First-principles data

orthorhombic Na2LiGaAs2 (sodium lithium gallium arsenide) in Cmce, (110)-oriented surface, 9.2 Å thick film; PBE0@PBE; ionization energy: 4.81 eV
trigonal Al2 As2 Ga1 P1 in P3m1, (11-20)-oriented surface, 4.0 Å thick film; HSE06@PBE; ionization energy: 6.02 eV
tetragonal In2AlAs3 (indium aluminum arsenide) in I-4m2, (100)-oriented surface, 6.4 Å thick film; LDA; ionization energy: 5.21 eV
HgMg3S2Te2 in P3m1, (11-20) surface, 8.6 Å film; PBEsol; ionization energy: 5.51 eV